Computed values

Q: What does r²SCAN give for B grain boundary diffusion along the Σ9 (114)[1-10] symmetric tilt boundary in fcc Rh (remark: this method missed its lab check)?
A: The energy of the segregated solute minus that at its most stable site in bulk Rh is -0.61 eV.